DFT results

* TlIn2UBr8 (P2/m): HSE06 theoretical gap of one spin 2.32 eV